First-principles data

PBEsol run on Ru [P6_3/mmc], atomic boron adsorbed on the (0001) surface, B adsorbed at the A-type step (close-packed, square microfacet) of unreconstructed (01-19), steps alternating A/B, terraces 10.5 Å wide on average, 8.1 Å of step per B, coordinated to 2 Ru at the step foot and 2 Ru at the step edge (remark: not checked against measurements) finished: relative energy ΔE with respect to the most favorable terrace site = -0.83 eV